Calculated properties

* P42/nmc hafnium oxide (001)/Pca21 cobalt sulfarsenide (010) junction: r²SCAN+rVV10 work of separation 0.701 J/m2, shortest interatomic distance across the interface 2.07 Å, interface dipole 0.283 eV
* Fm-3m iridium(111)/Fm-3m lanthanum monotelluride (100) junction: r²SCAN+rVV10 work of separation 2.61 J/m2, shortest interatomic distance across the interface 2.72 Å, V_CPD 2.83 eV
* bilayer AcAgP2Se6: r²SCAN+rVV10 (remark: this method failed a lab check: work of separation) work of separation 0.270 J/m2
* P63/mmc lithium peroxide (10-12)/Fm-3m lead selenide (100) junction: r²SCAN+rVV10 work of separation 0.709 J/m2, shortest interatomic distance across the interface 2.46 Å, interface dipole -0.365 eV
* P63mc cadmium sulfide (10-10)/P63/m praseodymium bromide (10-10) junction: r²SCAN+rVV10 work of separation 0.253 J/m2, shortest interatomic distance across the interface 2.91 Å, interface dipole 0.0289 eV
* P4/nmm AgLaOS(001)/P21/c tricalcium tungstate (001) junction: r²SCAN+rVV10 work of separation 1.46 J/m2, shortest interatomic distance across the interface 2.11 Å, interface dipole 0.753 eV
* Fm-3m tantalum carbide (100)/Imm2 Cu2SnTe3(010) junction: r²SCAN+rVV10 work of separation 0.654 J/m2, shortest interatomic distance across the interface 2.07 Å, V_CPD -0.956 eV
* R-3m CdCl2(0001) on R-3c TeO3(10-11): r²SCAN+rVV10 work of separation 0.176 J/m2, shortest interatomic distance across the interface 1.67 Å, interface dipole -1.17 eV
* Pa-3 MgTe2(100) on Pca21 HfO2(100): r²SCAN+rVV10 work of separation 0.777 J/m2, shortest interatomic distance across the interface 2.04 Å, interface dipole 0.337 eV
* Fm-3m Cu(100) on Im-3m W(100), fit 4: r²SCAN+rVV10 work of separation 4.08 J/m2, shortest interatomic distance across the interface 2.45 Å, V_CPD 0.347 eV
* P4/mmm Ba2Nb5O9(001)/Fm-3m sodium bromide (100) junction: r²SCAN+rVV10 (remark: this method failed a lab check: work of separation) work of separation 0.996 J/m2
* Fm-3m NaF(100) on I41/a AgTcO4(001): r²SCAN+rVV10 work of separation 0.284 J/m2, shortest interatomic distance across the interface 2.30 Å, interface dipole -1.06 eV
* I41/a calcium molybdate (101)/C2/c bismuth vanadate (11-1) junction, fit 2: r²SCAN+rVV10 work of separation 1.48 J/m2, shortest interatomic distance across the interface 2.42 Å, interface dipole -0.690 eV
* niobium(110)/wurtzite-structured beryllium oxide (10−10) interface: r²SCAN+rVV10 (remark: this method failed a lab check: a work of adhesion's change between two substrates) work of separation 1.04 J/m2, work of adhesion (capped at twice the metal surface energy) 1.04 J/m2, θc 126 deg
* P-6m2 TaN(10-11) on Cmmm BiTi8O7(010): r²SCAN+rVV10 work of separation 3.45 J/m2, shortest interatomic distance across the interface 2.20 Å, V_CPD 0.843 eV
* C2/m magnesium molybdate (110)/R3m indium monoselenide (0001) junction: r²SCAN+rVV10 work of separation 0.254 J/m2, shortest interatomic distance across the interface 3.22 Å, interface dipole 0.0662 eV